[DFT (PBEsol)] TiGe3O8 in C2/m, nitrogen on the oxygen site (site 2 of 3), 4.17% N: computed largest eigenvalue gap in the neighborhood of the Fermi level = 0.805 eV, computed energy gap between occupied and unoccupied states = 0.772 eV
[DFT (r2SCAN)] LuTaO4 in P2/c, iridium on the tantalum site, 1 in 4: computed largest eigenvalue gap in the neighborhood of the Fermi level = 2.084 eV, computed energy gap between occupied and unoccupied states = 0.252 eV